We ran r²SCAN on a defect pair of a substitutional carbon impurity at the aluminum site and an oxygen vacancy in α-aluminium oxide (R3̄c) (charge +3, C1 symmetry, local vibrational mode: the 3rd highest of 3, mostly of atoms other than the defect's C) (remark: its lab check passed, but had no case like this) and found that its harmonic vibrational frequency is 1084 cm-1.
When N on O's site in HfZrO4 (Pc) (polar orthorhombic phase, Hf and Zr in alternate (001) planes, charge +3, at a 3-fold site of O, C1 symmetry, local vibrational mode: the 2nd highest of 2, mainly a stretch of O-N) is calculated with HSE06 at r2SCAN's lattice (remark: its lab check passed, but had no case like this; the structure may be metastable in r2SCAN; may lie within the host's longitudinal optical band), the harmonic vibrational frequency is 908 cm-1.
When a gain peak (mostly the symmetric N-H stretch of NH2 bonded to Al) in the infrared difference spectrum (after less before, reacting groups only, field normal to the surface, 20 cm-1 line width) of the step N-H* + Hf(NEtMe)4 → N-Hf(NEtMe)3* + HNEtMe on AlN(10-10), with one NH2 on each top Al and one H on each top N (0.9 nm² cell) is calculated with r2SCAN+rVV10 (remark: noisy force constants; the product may have lower forms), the harmonic frequency is 3496 cm-1.
When gaseous PClBr2⁻ (doublet, anion of: dibromochlorophosphine) is calculated with ωB97X-D3(BJ), the harmonic wave number ν̃ of vibration 1 of 6 in order of increasing energy is 35 cm-1, the harmonic wave number ν̃ of vibration 2 of 6 in order of increasing energy is 114 cm-1, the harmonic wave number ν̃ of vibration 3 of 6 in order of increasing energy is 134 cm-1, the harmonic wave number ν̃ of vibration 4 of 6 in order of increasing energy is 164 cm-1, the harmonic wave number ν̃ of vibration 5 of 6 in order of increasing energy is 218 cm-1 and the harmonic wave number ν̃ of vibration 6 of 6 in order of increasing energy is 506 cm-1.
When the band of the skeletal bend at C bonded to three C and Hf (mixed with the C-C stretch of CH3 bonded to C; 4 modes per cell) at the reacting site after the step O-H* + Hf(MeCp)2Me(OMe) → O-Hf(MeCp)2(OMe)* + CH4 on low-cristobalite SiO₂(101) (single-silanol coverage: 4.9 nm⁻²) (cell covering 1.6 square nanometres) is calculated with rev-vdW-DF2 (remark: such values missed their lab check in r2SCAN+rVV10; the product may have lower forms), the harmonic vibrational frequency (intensity-weighted average) is 614 cm-1.
When Ba on Hf's site next to interstitial H in monoclinic HfO2 (P21/c) (charge -3, C1 symmetry, local vibrational mode: the 2nd highest of 3) is calculated with PBEsol at r2SCAN's lattice (remark: may depend on the cell's size and k-points), the harmonic vibrational frequency is 1237 cm-1.
We ran PBEsol on the band of the Si-H stretch of SiH bonded to three Si (one mode per cell) at the reacting site after the step GeH4(g) → GeH3* + H* (at an adatom and the nearest rest atom (bare Si and bare Si)) on clean Si(111)-2×2 with adatoms (cell covering 1.5 square nanometres) (remark: the product may have lower forms) and found that its harmonic frequency is 2089 cm-1.
When gaseous Ti(NH2) (name: amidotitanium) is calculated with ωB97X-D3(BJ), the harmonic wave number ν̃ of vibration 1 of 6 in order of increasing energy is 426 cm-1, the harmonic wave number ν̃ of vibration 2 of 6 in order of increasing energy is 475 cm-1, the harmonic wave number ν̃ of vibration 3 of 6 in order of increasing energy is 647 cm-1, the harmonic wave number ν̃ of vibration 4 of 6 in order of increasing energy is 1572 cm-1, the harmonic wave number ν̃ of vibration 5 of 6 in order of increasing energy is 3530 cm-1 and the harmonic wave number ν̃ of vibration 6 of 6 in order of increasing energy is 3611 cm-1.